Calculated properties

When Ag2ZnSiS4 (Pc) is calculated with HSE06 with spin-orbit coupling, the ΔE_g (smallest vertical gap minus band gap, HSE06 with SOC) is 0.11 eV and the HSE06 energy gap without minus with spin-orbit interaction is 0.01 eV.